Task: estimate the MACE-MPA-0 (machine-learned potential) result for Mn2Fe2NiPd2 (I4mm, No. 107).
Answer: Debye temperature from elastic constants 340.3 K

Q: What does MS1 give for germanium replacing silicon (Ge_Si) in V5RuSi2 (P-4m2, No. 115) (1 in every 8 substituted)?
A: The near-Fermi-level density of states (DOS, window half-width ≈ 0.4 eV) is 0.560 states/eV per atom.

Q: What does BEEF-vdW give for a (010)-cut slab of Sc3RhGaAl2Sn2 (~12 Å slab cut parallel to {10-10} of the hexagonal parent structure, with Mg occupying the outermost Sc sites)?
A: The WF is 4.09 eV.

Q: What does PET-OMat-S (machine-learned potential) give for Au substituting for Ag in MgY2Ag (Fm-3m) (1 in 8)?
A: The substitution energy E_sub is -1.06 eV.

Task: estimate the vdW-DF3-opt2 result for Ga5AlP4As2 (Pm, No. 6).
Answer: theoretical maximum bandgap in the neighbourhood of the Fermi energy 1.254 eV and theoretical HOMO-LUMO gap 1.254 eV

Task: estimate the HSE result for germanium replacing aluminum (Ge_Al) in Y4RhAl (F-43m, No. 216) (1 in every 4 substituted).
Answer: substitution energy E_sub -0.33 eV

Task: estimate the r²SCAN result for a neutral missing potassium atom (v_K) in KInH (R-3m, No. 166) (24 atoms per supercell, pure elements as reference).
Answer: formation energy 1.12 eV

Task: estimate the HSE06+D3(BJ) result for bismuth replacing tin (Bi_Sn) (site 2 of 4) in VSn4S3Se7 (P3m1, No. 156) (1 in every 12 substituted).
Answer: near-Fermi-level density of states (DOS, window half-width ≈ 0.4 eV) 0.201 states/eV per atom, spin polarisation in the vicinity of the Fermi level 26.64 % and largest local magnetic moment (spin contribution) 1.933 Bohr magnetons

Task: estimate the optB88-vdW result for a (001)-cut slab of RuNiSi (thickness: approx. 10 Å, indexing: ordered cell, substitution: Ir for outermost Ni).
Answer: near-Fermi-level density of states (DOS, window half-width ≈ 0.2 eV) 0.896 states/eV per atom

Task: estimate the GGA-PBEsol result for the (11-20) facet of BaIr2PdGa4 (R-3m, No. 166) (t_film = 6.4 Å).
Answer: E_surf 1.19 J m⁻²

Task: estimate the PET-OMat-S (machine-learned potential) result for IrCo8Ni3 (P3m1, No. 156).
Answer: compression modulus 168 GPa

Task: estimate the HSE result for BaCo2P2O8 (R-3, No. 148) (remark: doubtful: the cells may differ in a second way, such as a distortion that only some of them made, so their differences needn't come from the stated change).
Answer: theoretical maximum bandgap in the neighbourhood of the Fermi energy 3.909 eV

Task: estimate the HSE result for scandium replacing indium (Sc_In) in In2GeSiO7 (Cm, No. 8) (1 in every 6 substituted).
Answer: theoretical maximum bandgap in the neighbourhood of the Fermi energy 4.613 eV and theoretical HOMO-LUMO gap 4.613 eV

Task: estimate the HSE result for the (110) facet of AuZnGe (F-43m, No. 216) (t_film = 6.4 Å) (remark: doubtful: it includes the strain energy of another functional's geometry).
Answer: E_surf 0.82 J m⁻²

Q: What does HSE12s give for the (11-20) facet of Zr2W2C3 (R-3m, No. 166) (t_film = 4.7 Å)?
A: The WF is 3.48 eV.

Q: What does r²SCAN give for SrCaIr3Rh (R3m, No. 160)?
A: The theoretical bandgap energy is 0.00 eV.